Calculated properties

compound; space group; case; method; remark; result
monoclinic Sr2InRuO6; #14; (010) slab; r²SCAN; -; surface energy 1.35 J/m^2
Sc5Ge4; Pnma; (010) surface; r²SCAN; on (010), C next to Sc, H to Ge and Sc; "DFT-r2SCAN reaction barrier for CH4 dissociation from the adsorbed molecular precursor 0.87 eV; E_a(CH4(g) dissociative adsorption, r2SCAN) 0.759 eV; E_ads(dissociated CH4, adjacent fragments, r2SCAN) -0.15 eV; transition-state energy E_TS for dissociative adsorption of CH4 (r²SCAN) 0.76 eV"
D019 Fe3Ga; -; -; PBEsol; -; "D_calc 8.53 g/cc; energy above the lowest-energy combination of other phases -15 meV/atom; total density of states (TDOS) at E_F 0.73 per eV per atom"
orthorhombic ZrCuSi; #62; (210) slab; RPBE; on (210), next to Cu and Zr; "RPBE energy barrier for dissociative chemisorption of H2(g) 0.22 eV; DFT-RPBE H2 dissociation barrier relative to the adsorbed molecule 0.42 eV; RPBE energy of the H2 dissociation transition state relative to the gas-phase molecule and clean surface 0.22 eV; RPBE dissociative adsorption energy of H2 (adjacent fragments) -0.53 eV"